First-principles data

Q: What does r2SCAN molecular dynamics give for the recoil ejection of Ga from the surface of GaN(0001) at an F coverage of 3/4 relative to the outermost Ga atoms (outward normal kick of 15.05 eV, Ga site with 3 Ga-N and 2 Ga-F bonds to the surface, 1.78 Å down from the uppermost atom, 1.05 nm² surface cell at 0 K, one trajectory)?
A: The outward normal displacement of Ga at t = 71.83 fs is 3.57 Å, the outward normal displacement of Ga at t = 82.99 fs is 4.02 Å, the outward normal displacement of Ga at t = 97.5 fs is 4.55 Å, the outward normal displacement of Ga at t = 113.29 fs is 5.07 Å and the outward normal displacement of Ga at t = 126.86 fs is 5.51 Å.

Task: estimate the r2SCAN+rVV10//rev-vdW-DF2 result for CH3CH(CH3)OH adsorbed on Ru(0001) precovered with 1.9 (MeCp) per nm² (1.59 nm² cell) (remark: the same calculation in rev-vdW-DF2 missed its lab check on clean surfaces).
Answer: chemisorption or physisorption energy (negative if bound) -0.96 eV

Q: What does HSE06 hybrid DFT give for Si on Hf's site next to Ta on Hf's site in monoclinic HfO2 (P21/c) (in its lowest form at each charge) (remark: the supercell may bias an open shell's anisotropy; a charge isn't stable at this strain; not checked against measurements)?
A: The change in defect formation energy at +2% biaxial strain in the (001) plane for charge state 0 is 131 meV.

Task: estimate the PBEsol ΔSCF on HSE06 geometries result for a C atom (bonded to 2 H at 1.08 to 1.09 Å and 2 Si at 1.95 to 1.98 Å; bonded to the added H; 0.7 Å into the amorphous SiO2 from the interface at the Si face (0001) of 4H-SiC) at interstitial H (charge 0; spin moment 1 μB; 1.2 Å into the amorphous SiO2 from the interface at the Si face (0001) of 4H-SiC) in a stack of 4H-SiC/SiO₂ heterostructure formed on the polar faces (remark: atoms' shifts narrowly missed their lab check; one small model of the interface; includes this model's interface dipole).
Answer: initial-state contribution to the C 1s core-level shift relative to the mean line position inside defect-free 4H-SiC -0.17 eV and final-state (FS) part of the carbon 1s photoemission line shift from the interior average of the 4H-SiC in the absence of the defect 0.32 eV

Task: estimate the PBEsol on r2SCAN+rVV10 geometries result for a shorted capacitor of wurtzite Al0.86Sc0.14N (0001) between V-ended VN(111) electrodes (8 cation planes thick, ordered alloy with zigzag chains of the rarer cation, rock-salt VN strained to fit the film, abrupt single-domain model) (remark: the same calculation in r2SCAN+rVV10 missed its lab check; includes any change in the interface's bonding).
Answer: electron barrier change ΔΦn upon polarization switching (away from the electrode minus toward it) -0.84 eV

Q: What does HISS give for Sn at a substitutional site adjacent to Zn at a substitutional site in Si (spin-polarized, total moment 0 μB at charge state 0 and 1 μB at charge state -1)?
A: The ΔQ (0/-1) is 1.54 amu^½ Å and the largest single-atom relaxation between charge states 0 and -1 is 0.09 Å.

Task: estimate the HSE06 hybrid DFT result for C at the Si position adjacent to a Li interstitial defect in low quartz (SiO₂) (most stable configuration of each charge state) (remark: not checked against measurements).
Answer: relaxation volume in charge state +1 with the Fermi level at the valence band maximum -32.0 Å^3, trace of the relaxation volume tensor for q = +1, EF at the CBM -15.1 Å^3, formation energy shift per percent of tensile biaxial (001) strain, q = +1, at EF = EV 107 meV/%, dE_f/dε for uniaxial stress ∥ [100] (ε > 0 in tension, q = +1, EF = E_VBM, min. over orientations) 26 meV/% and max. dE_f/dε over orientations (uniaxial stress ∥ [100], tensile ε > 0, q = +1, EF = E_VBM) 66 meV/%

Q: What does r2SCAN+rVV10 give for initially bare GaAs(110), after adsorbing 0.7 HCl per nm² (1.35 nm² cell)?
A: The mean net atomic charge (Bader) of added H with 1 As neighbours is -0.20 e and the d(H-As), mean for added H bonded to 1 As is 1.510 Å.

Q: What does ωB97M-V/SMD//B3LYP-D4 give for the breaking of the Ge–H bond in GeH₃-H by aqueous NH₂O⁻ (3 more waters included explicitly, 1 mol dm⁻³ etchant, proceeds directly with no adduct) (remark: this method missed its lab check; no saddle was found, so a constrained structure stands in for it)?
A: The ΔG‡ of the first step (concerted Ge–O formation and Ge–H cleavage) measured from the separated reactants at 25 °C is 116.3 kJ mol⁻¹.

Task: estimate the r2SCAN meta-GGA result for an O atom (bonded to 2 Ga and 1 Zn; 2.77 Å from the defect) at interstitial H (charge +1; as a hydroxyl; nearest metals Ga at 2.4 Å, In at 2.6 Å, Ga at 2.7 Å, Zn at 2.9 Å and Ga at 3.2 Å) in amorphous 1:3:2 indium-gallium-zinc oxide (remark: such values missed their lab check; a learned potential made the glass; the sign means little, as η is near 1).
Answer: ¹⁷O C_Q -4.50 MHz and electric-field-gradient (EFG) asymmetry η 0.94

Task: estimate the PBEsol ΔSCF on r2SCAN+rVV10 geometries result for a Cl atom (bonded to Al, and to 2 Mo of the surface) of intact adsorbed AlMeCl2 on uncovered (110) face of molybdenum (adsorption density 0.89 nm⁻²) (remark: not checked against measurements; at best metastable, as a reacted form is lower).
Answer: core-level Cl 2p3/2 binding-energy shift (relative to Cl bonded to Al in gaseous AlMeCl2, after adding the adsorbate-free surface's work function) -1.80 eV

Task: estimate the r2SCAN-D4//ωB97X-D3(BJ) result for the gas-phase dissociative ionization e⁻ + SiF3(hmds) → SiF2(hmds) + F⁺ + 2 e⁻ (hmds: bis(trimethylsilyl)amido) (remark: not checked against measurements).
Answer: 0 K thermochemical threshold energy 24.39 eV

Task: estimate the HSE06 hybrid DFT result for interstitial carbon near the 4H-SiC(0001)/Al₂O₃ interface (4.0 Å from interface 2 on the amorphous Al₂O₃ side, C face (000-1) of 4H-SiC, q = +2: 1 Al + 2 O bonds, q = -4: 5 Al bonds) (remark: one site in one model; a metastable level; not converged with the cell's size; this method missed its lab check).
Answer: trap energy ET − EV for the +2/+1 transition, with EV of 4H-SiC 1.09 eV, energy of the 4H-SiC CBM above the +2/+1 transition level 2.05 eV, (+2/+1) charge transition level above the a-Al₂O₃ VBM 3.17 eV and trap level (+2/+1) below EC of a-Al₂O₃ 2.27 eV

Q: What does r2SCAN meta-GGA give for an O atom (bonded to 3 In; 3.49 Å from the defect) at interstitial H (charge -1; as a hydroxyl; nearest metals In at 2.7 Å, In at 2.8 Å, In at 2.9 Å, In at 3.2 Å and In at 3.7 Å) in amorphous In₂O₃ (a-In₂O₃) (remark: not checked against measurements; a learned potential made the glass; metals trap two of the electrons, and in HSE06 such forms are almost never as stable as charge +1; without the cell's charged background, about 0.2 eV higher per unit of positive charge; with the core hole its sign may differ)?
A: The initial-state contribution to the O 1s binding energy shift from the average over O atoms in the defect-free film is -0.10 eV and the initial-state O 1s core-level binding energy shift relative to the same atom in the defect-free structure is -0.22 eV.

Q: What does r2SCAN meta-GGA give for an O atom (bonded to 1 Ga and 3 Zn; 2.86 Å from the defect) at interstitial H (charge -1; as a hydroxyl; nearest metals Ga at 2.3 Å, Zn at 2.4 Å, In at 3.0 Å, Ga at 3.1 Å and In at 3.1 Å) in amorphous In-Ga-Zn oxide (In:Ga:Zn = 1:1:2) (remark: not checked against measurements; a learned potential made the glass; it may ionize in a larger cell; metals trap two of the electrons, and in HSE06 such forms are almost never as stable as charge +1; without the cell's charged background, about 0.2 eV higher per unit of positive charge; with the core hole its sign may differ)?
A: The initial-state contribution to the O 1s binding energy shift from the average over O atoms in the defect-free film is 0.57 eV and the initial-state O 1s core-level binding energy shift relative to the same atom in the defect-free structure is -0.03 eV.

Q: What does rev-vdW-DF2 give for the reaction Rh(hfac)(CO)2* + O* → Rh(CF3C(O)CC(CF3)O)(CO)2* + OH* on Rh(100) (hfac: hexafluoroacetylacetonate) (remark: this method missed its lab check; the barrier may be too low, as DFT didn't follow the whole path)?
A: The ΔE‡ from the separately adsorbed reactants is 1.18 eV.

Q: What does PBEsol + Landauer transport give for H at the Σ3 STGB (boundary plane (111), tilt axis [1-10]) in bcc W (interstitial impurity, 2.87 impurity atoms per nm²) (remark: the same calculation in r2SCAN missed its lab check on pure metals' clean boundaries; may not be converged)?
A: The RA_doped − RA_clean is 0.040 fΩ m², the RA product is 1.45 fΩ m², the electron reflection coefficient R (mean) is 57.4 % and the Landauer conductance per unit area is 0.3954 ×10¹⁵ S/m².

Q: What does PBEsol on r2SCAN geometries give for Y migration by the vacancy mechanism in Mo3Si (Pm-3n) (on Mo's site, paired with a vacancy of Mo) (remark: not checked against measurements; activation energies built on it missed their lab check)?
A: The Em along [010] is 4.43 eV, the upper limit on the migration energy for diffusion in all three dimensions is 4.48 eV and the peak energy of the highest impurity–vacancy exchange step, measured from the most strongly bound impurity–vacancy pair is 4.43 eV.

Q: What does ωB97M-V/SMD//B3LYP-D4 with no outer waters give for the aqueous conversion of [Sn(C2H7O7P2)(H2O)4]⁺ (roughly square pyramidal, singlet, ligand bound by 1 phosphoryl O, protonated at alcohol O and phosphoryl O ×3) to [Sn(C2H7O7P2)(H2O)3]⁺ (seesaw, singlet, ligand bound by 1 phosphoryl O, protonated at alcohol O and phosphoryl O ×3) (balanced by liquid water; ligand, in any protonation state: 1-hydroxyethane-1,1-diphosphonate) (remark: not checked against measurements)?
A: The ΔG⦵ at 25 °C is -4.6 kJ mol⁻¹.

Task: estimate the HSE06-D3(BJ)//r2SCAN+rVV10 result for the ligand transfer F* + SiHCl(CH3)2 → Cl* + SiHF(CH3)2, which hands Cl to a top In atom (originally bonded to 6 F) on (01-12) surface of InF₃ (surface area of 1.17 nm² per cell) (remark: r2SCAN+rVV10 missed its lab check on barriers; a more strongly bound state lies off this path).
Answer: overall barrier height with desorption, max(Ej − Ei) for state j after state i 0.48 eV

Q: What does r2SCAN+rVV10//rev-vdW-DF2 give for the reaction Hf(cyclo[CCHCHCHCH])Cp(NH)* → Hf(cyclo[CCHCHCHCH])(Cp)* + NH* on Hf/N-terminated HfN(100) (remark: the same calculation in rev-vdW-DF2 missed its lab check)?
A: The ETS − EIS, with the adsorbed reactant as initial state is 2.27 eV.

Q: What does HSE06 on r2SCAN geometries give for a Ga atom (bonded to 5 O; 2.36 Å from the defect) at interstitial H (charge -1; as a hydroxyl; nearest metals Ga at 2.4 Å, In at 2.8 Å, Ga at 2.9 Å, Ga at 3.1 Å and Ga at 3.4 Å) in amorphous InGaO_x (In/Ga = 1/2) (remark: such values missed their lab check; a learned potential made the glass; metals trap two of the electrons, and in HSE06 such forms are almost never as stable as charge +1)?
A: The ⁷¹Ga C_Q is 17.8 MHz.

Task: estimate the LDA on r2SCAN+rVV10 geometries result for a freestanding (110)-oriented rutile SnO₂ (P42/mnm) film 6 cation layers thick (2×1 cell, bare, 2 In_Sn + 1 V_O per 43 Å² cell, dopants in the second cation layer) (remark: the same calculation in r2SCAN+rVV10 missed its lab check).
Answer: In segregation energy relative to the film center, negative when favorable -0.078 eV per In

Q: What does HSE06 on r2SCAN geometries give for an O atom (bonded to 3 Ga; 2.92 Å from the defect) at an O vacancy (charge 0; the missing O was bonded to 1 In and 2 Ga; nearest metals Ga at 1.3 Å, Ga at 1.8 Å, In at 2.4 Å, Ga at 3.3 Å and Ga at 3.6 Å) in amorphous In-Ga oxide (In:Ga = 1:5) (remark: such values missed their lab check; a learned potential made the glass)?
A: The ¹⁷O C_Q is 5.86 MHz.